Simulation summary

MEAM (force field) run on MnFe3 (space group P-6m2) finished: total-energy difference E − E_Cmmm = 19.95 meV atom⁻¹